DFT results

r²SCAN run on NbO5W in Amm2, no. 38 (remark: doubtful: it includes the strain energy of another functional's geometry) finished: enthalpy of formation = -2.5 eV per atom